Calculated properties

Q: What does B2GP-PLYP-D3(BJ)//ωB97X-D3(BJ) give for the gas-phase dissociation Se(OH)(OEt) → Se(OH) + OEt (remark: not checked against measurements; a structure keeps a stray imaginary mode)?
A: The bond dissociation energy at 0 K is 2.42 eV.

Task: estimate the scalar-relativistic r²SCAN result for an isolated pair of neutral Al and Sc atoms (lowest electronic state found, spin-unrestricted).
Answer: net number of unpaired spins (0.15 Å apart) 2, net number of unpaired spins (0.2 Å apart) 2, net number of unpaired spins (0.25 Å apart) 2, net number of unpaired spins (0.3 Å apart) 2, net number of unpaired spins (0.35 Å apart) 0.00 and net number of unpaired spins (0.4 Å apart) 0.00

Q: What does RPBE//rev-vdW-DF2 give for the AlHBr2* → AlHBr* + Br* step on the Al-terminated γ-TiAl(110) slab?
A: The activation barrier from the adsorbed reactant is 0.32 eV and the energy of the transition state relative to the gas-phase reactant is -1.12 eV.

Task: estimate the B3LYP-D4/C-PCM result for HF-assisted hydrolysis of the Si–O bond in Si(OSiH3)2(CH3)-OSiH3 (a low-k organosilicate cluster model) in aqueous solution (extra explicit H2O: 3, etchant: 1 mol/L, pathway: direct, no adduct) (remark: this method missed its lab check).
Answer: Gibbs energy rise at 25 °C (between the two points that set ωB97M-V's barrier) 109.2 kJ/mol

Task: estimate the r²SCAN result for wurtzite Zn0.67Mg0.33O with cerium substituted on 2.08% of cation sites and a compensating cation-vacancy concentration of 2.08% of cation sites (stress-free, Zn30Mg16CeO48 SQS supercell, one configuration, monodomain) (remark: the same calculation in r2SCAN+rVV10 missed its lab check).
Answer: piezoelectric constant d33 14.1 pm/V, piezoelectric constant d31 -6.2 pm/V, piezoelectric constant d15 -9.1 pm/V and piezoelectric constant d33,f of a clamped film (along c) 7.87 pm/V

Q: What does PBEsol give for BaSnO3 in its perovskite form (0% biaxially strained (001) film, I4/mcm structure, pseudo-cubic axes a ≤ b, single-domain fixed-strain response at 0 K) (remark: not checked against measurements; its symmetry isn't settled; the gap is narrow, which makes responses unsure)?
A: The permittivity between fields of ±1 MV/cm (normal to the film) is 21.6, the polarization induced by 1 MV/cm (normal to the film) is 1.83 μC/cm² and the energy density stored at 1 MV/cm (normal to the film) is 0.91 J/cm³.

Task: estimate the rev-vdW-DF2 result for the reaction CCN* → C2* + N* on Si-terminated tetragonal WSi2(112) (remark: this method missed its lab check; a much lower path may exist).
Answer: activation barrier from the adsorbed reactant 1.67 eV

Q: What does a collision-limit estimate on ωB97M(2)//PBE0-D3(BJ) give for the gas-phase reaction SiH3(tBu) → SiH3 + tBu (remark: not checked against measurements)?
A: The log10 of an upper bound on the high-pressure rate constant in s⁻¹ (200 °C) is -17.6, the log10 of an upper bound on the high-pressure rate constant in s⁻¹ (300 °C) is -11.1 and the log10 of an upper bound on the high-pressure rate constant in s⁻¹ (400 °C) is -6.6.